DFT results

formula  symmetry  system  method  remark  ⁸⁹Y isotropic hyperfine coupling constant [MHz]  axial component b of the ⁸⁹Y hyperfine tensor (where A∥ = a + 2b) [MHz]
wurtzite AlN  P63mc  Y on Al's site next to a vacancy of N, charge +2, spin 1/2, about Cs symmetry, nucleus: Y with 4 N at 2.14 to 2.83 Å, part of the defect, 3.16 Å from the atom with the most spin  r²SCAN on HSE06 geometries  the isotropic part lacks core polarization  -101  -13.0
cubic Y$_{2}$O$_{3}$  -  (Ge$_{\mathrm{Y}}$–H$_{\mathrm{i}}$) defect complex, charge -1, spin 1/2, on the Y site with 6 O at a mean 2.28 Å, about C1 symmetry, nucleus: Y with 6 O at 2.13 to 2.37 Å, 3.42 Å from the atom with the most spin  hybrid DFT (HSE06)  this charge is never the stable one; the isotropic part lacks core polarization  -4.01  -1.12
alpha-Al2O3  R-3c  Mg on Al's site next to Y on Al's site, charge +1, spin 1, about C1 symmetry, nucleus: Y with 8 O at 2.07 to 3.04 Å, part of the defect, 3.11 Å from the atom with the most spin  DD-PBE0 on HSE06 geometries  the isotropic part lacks core polarization  -8.34  -2.09
ZrSiO4  I41/amd  Al on Si's site next to Y on Zr's site, charge -1, spin 1/2, about Cs symmetry, nucleus: Y with 8 O at 2.18 to 2.41 Å, part of the defect, 2.3 Å from the atom with the most spin  hybrid DFT (HSE06)  the isotropic part lacks core polarization  4.52  0.22